DFT results

Crystal & Space group & Method & Heat of formation [eV/atom] & lab value \\
\hline
monoclinic GdBi₇In₈S₂₄ & Cm & HSEsol & -0.64 & - \\
trigonal Ni₃InGa₃ & P3̄m1 & r²SCAN & -0.28 & - \\
rhombohedral BaZr₃N₄ & R3̄m & r²SCAN & -1.68 & - \\
monoclinic W₄GeP₃ & Pm & SCAN & -0.20 & - \\
cubic W₃CrTc₈Si₄ & Pm3̄m & r²SCAN & -0.32 & - \\
Mg2FeTi3N6 & P2/m & r²SCAN & -1.36 & - \\
orthorhombic AgSbSe₂ & Pnma & r²SCAN+D4 & -0.21 & AgSbSe2 (Fm-3m): formation enthalpy = -91 kJ/mol, or -0.236 eV/atom (298 K, EMF) \\
tetragonal Ti₄CuAu₃ & P4/nmm & r²SCAN & -0.39 & - \\
trigonal Zn₆Hf₇N₁₄ & P3 & r²SCAN & -1.06 & - \\
cubic Cd₃ZnTe₄ & P4̄3m & r²SCAN+rVV10 & -0.51 & - \\
triclinic Cs₆Ta₅Nb(O₂)F₃₄ & P1 & r²SCAN+rVV10 & -3.42 & - \\
monoclinic Pd(SeO₃)₂ & P2₁/c & r²SCAN+rVV10 & -0.73 & - \\
triclinic In₈Ga₂₄O₄₇Te & P1 & HSE06 & -1.80 & - \\
rhombohedral LaBiAl₂O₆ & R3 & r²SCAN & -2.93 & - \\
KBa7MgAl12SbO24 & R3m & r²SCANh & -3.09 & - \\
tetragonal Li₅GaAs₂S & I4̄m2 & r²SCAN+rVV10 & -0.96 & - \\
orthorhombic HoErReB₆ & Pbam & r²SCAN+rVV10 & -0.76 & - \\
y-Y₂Si₂O₇ & - & r²SCAN & -3.50 & - \\
BaThS2 & R-3m & r²SCAN & -2.15 & - \\
NaSr2YOs4Si4 & P4/mmm & r²SCAN & -0.57 & - \\
monoclinic Cs₂PbS₃ & C2/m & r²SCAN & -0.94 & - \\
monoclinic BiGe₃Te₄ & Pm & optB86b-vdW & -0.04 & - \\
cubic Pd₇Te & Fm3̄m & r²SCAN & -0.12 & - \\
orthorhombic RbHgI₃ & Pnma & r²SCAN+rVV10 & -0.89 & - \\